Calculated properties

A (001) slab of B11 ZrAg (d$_{slab}$ = 13.1 Å) was studied in r²SCAN, where its surface energy σ equals 2.48 J m-2.

Within GGA-PBEsol, a (11$\bar{2}$0) slab of CoCu [P$\bar{6}$m2, hexagonal] (d$_{slab}$ = 6.1 Å) is found to have a surface energy σ of 2.33 J m-2.

A (100) slab of CaCo$_2$As$_2$ [I4/mmm, tetragonal] (d$_{slab}$ = 6.0 Å) was studied in PET-OMat-S (machine-learned potential), where its surface energy σ equals 1.03 J m-2.

Within GGA-PBE, a (100) slab of ZrLiSiAs [P4/nmm, tetragonal] (d$_{slab}$ = 3.6 Å) (remark: doubtful: it includes the strain energy of another functional's geometry) is found to have a surface energy σ of 1.34 J m-2.